DFT results

Task: estimate the HSE06 hybrid DFT result for interstitial H near the interface of Al2O3 on cation-terminated In0.5Ga0.5As(001) (7.3 Å into the In0.5Ga0.5As from interface 1, the upper cation-terminated (001) face of In0.5Ga0.5As against Al2O3, bonded to 1 As at charge +1, bonded to 1 Ga at charge -1) (remark: one site in one model; one charge is only metastable; this method missed its lab check).
Answer: E(+1/0) − EV, with EV of In0.5Ga0.5As 1.07 eV, EC − Et (+1/0, In0.5Ga0.5As) -0.55 eV, E(+1/0) − EV, with EV of amorphous Al2O3 3.48 eV, CTL (+1/0) depth below the a-Al2O3 CBM 1.96 eV, E(+1/-1) − EV, with EV of In0.5Ga0.5As 0.76 eV and EC − Et (+1/-1, In0.5Ga0.5As) -0.24 eV

Task: estimate the HISS result for near-interface Ga vacancy in a pseudomorphic In0.5Ga0.5As/InP(001) heterostructure (8.1 Å into the In0.5Ga0.5As from interface 1, site bonded to 4 As) (remark: one site in one model; a metastable level in HSE06; a broken-symmetry spin state; the same calculation in HSE06 missed its lab check).
Answer: E(-1/-2) − EV, with EV of In0.5Ga0.5As 0.42 eV